Simulation summary

MnCdBi [P4/nmm] by DFT-r2SCAN => calculated energy gap 0.00 eV
Sr3LaV3O10 [P4/mmm], neutral vacancy on the vanadium sublattice by DFT-r2SCAN => change in net spin moment caused by a single vacancy -2.68 Bohr magnetons
GaS [R-3m] by DFT-r2SCAN => energy separation to the next band at the valence band maximum 1.57 eV
PbV12O30 [P1] by r2SCAN+U => D_calc 4.02 g/cm3, formation energy ΔE_cp relative to the most competing phases 13 meV per atom
RhZn8GaSi6Sb16 [I-4], non-spin-polarized by HSEsol => cell volume per atom 26.8 Å^3/atom
C5H7ON3S·3H2O [P-1], (101) face by r2SCAN+rVV10 => surface formation energy 0.20 J/m2
NiGa2O4 [Imma], (001) face by DFT-r2SCAN => ionization potential 7.71 eV
HgZn7(O2)8 [R-3] by r2SCANh => ΔH_f -0.75 eV atom⁻¹
HfVB4 [P6/mmm] by DFT-r2SCAN => net magnetization 0.00 μB per atom
CsAs3O8 [C2/c] by DFT-r2SCAN => depth of the hole polaron level 2.73 eV, self-trapped hole (STH) binding energy 0.93 eV, depth of the self-trapped hole level on O 2.73 eV
Al2TeSe2 [I4_1md], (110) face by r2SCAN+rVV10 => IE (semilocal DFT) 5.75 eV, E_vac − E_CBM (semilocal DFT) 2.86 eV
KHg(OCN)3 [P2_1/c] by r2SCAN+rVV10 => cell volume per atom 15.5 Å^3/atom
PtAgBi2 [P-3m1] by r2SCAN+rVV10 => net magnetization 0.00 μB per atom
Ti3O5 [Cmcm] by DFT-r2SCAN => net magnetization 0.25 μB per atom
LaMgNi2Sn2 [P-3m1] by DFT-r2SCAN => D_calc 6.96 g/cm3, formation energy ΔE_cp relative to the most competing phases 36 meV per atom, cohesive energy of the solid 4.08 eV atom⁻¹, DOS(E_F) 0.61 per eV per atom
Hf4TiN5 [R-3m], (10-110) face by DFT-r2SCAN => H adsorption energy (r2SCAN) -0.74 eV, N adsorption energy (r2SCAN) -0.49 eV, r2SCAN adsorption energy of H relative to that of N -0.254 eV
TlBiTe2 [R-3m] by DFT-HSE06 => calculated minimum direct band gap 0.67 eV, calculated SOC-corrected band gap 0.00 eV
IrSn3S [P4/nmm] by r2SCAN+rVV10 => net magnetization 0.00 μB per atom
Zn3MoN4 [Pmn21] by r2SCAN+rVV10 => bulk elastic modulus 165 GPa
stannite Cu2ZnSiTe4 [I-42m], (103) face by r2SCAN+rVV10 => surface formation energy 0.58 J/m2
Nb5Ge3B [P6_3/mcm], (0001) face by the study of adsorption in HSE06+D4 (starting from r2SCAN's structures) => energy of adsorption of nitrogen from D4-corrected HSE06 -1.91 eV
Nb2O3 [C2/c], He at an interstitial site by DFT-r2SCAN => Δμ_tot of the cell upon incorporation of a single He atom 0.00 Bohr magnetons
Sc5P4Se [I4/m] by DFT-r2SCAN => net magnetization 0.00 μB per atom
ZnGa2GeN4 [Pmn2_1], (110) face, against: GaN by band alignment in DD-RSH-CAM (as a correction to r2SCAN+rVV10) => electron injection barrier from GaN (DD-RSH-CAM) -0.01 eV, DD-RSH-CAM E_v(GaN) − E_v 0.07 eV, lowest charge-injection barrier Φ_min from GaN at the DD-RSH-CAM level -0.01 eV
stannite Cu2CdSnS4 [I-42m] by r2SCAN+rVV10 => calculated energy gap 0.28 eV; vs measured: band gap = 1.39 eV (tetragonal)
Sb4Se3S3 [Pmc2_1], Br at an interstitial site by r2SCAN+rVV10, against HSE06's band edges => donor ionisation energy (E_C − E_D) 0.53 eV, acceptor energy level E_A measured from the top of the valence band 0.96 eV, depth ΔE of the deepest defect level from the closer of E_c and E_v 0.53 eV
Sc3S [Cmcm], (023) face by r2SCAN+rVV10 => electron work function 3.54 eV
Zn35NbO36 [Cm] by DFT-r2SCAN => net magnetization 0.00 μB per atom
Hf3Sb [I-4] by DFT-r2SCAN => bulk elastic modulus 122 GPa
DyPdAuSi2 [I-4m2], (103) face by DFT-r2SCAN => surface formation energy 1.30 J/m2
Sr2MgZr3O9 [P4/mmm], start: r²SCAN by GW (G0W0@r2SCAN) => calculated energy gap 4.13 eV
Li3Cr3TiO8 [R-3m] by r2SCAN+U => net magnetization 0.00 μB per atom